Simulation summary

Compound; System; Method; Remark; Core-level O 1s binding-energy shift (relative to its element's mean in the defect-free film) [eV]
low-density a-InGaZnO4 (ρ = 5.24 g/cm³); "O atom (of a hydroxyl; neighbours Zn at 2.04 Å (which has 4 O), Zn at 2.18 Å (5 O), In at 2.24 Å (5 O); H at 0.968 Å; 0.97 Å from the defect) at interstitial H (charge -1; as a hydroxyl; nearest metals Zn at 2.5 Å, In at 2.7 Å, Zn at 2.7 Å, Ga at 3.0 Å and Zn at 3.2 Å)"; LAK ΔSCF on r2SCAN geometries; "a learned potential made the glass; metals trap two of the electrons, and in HSE06 such forms are almost never as stable as charge +1; includes a lasting rearrangement of the glass; without the cell's charged background, about 0.2 eV higher per unit of positive charge"; 1.38